Computed values

compound & case & method & remark & isotropic ¹¹⁹Sn hyperfine coupling constant A_iso [MHz] & A_dip(¹¹⁹Sn) (A∥ = A_iso + 2A_dip) [MHz] \\
\hline
tetragonal rutile SnO₂ & cadmium incorporated on the tin sublattice (CdSn), charge +1, spin 3/2, about C1 symmetry, nucleus: Sn with 6 O at 2.01 to 2.11 Å, 2.11 Å from the atom with the most spin, mean of 2 alike & HSE06 hybrid DFT & the isotropic part lacks core polarization & 85.6 & 1.70 \\